Simulation summary

Crystal, Space group, Case, Functional, Surface energy [J/m2]
Na5InO4, Pmmn, "(100) surface, 11.0 Å film", r2SCAN meta-GGA, 0.93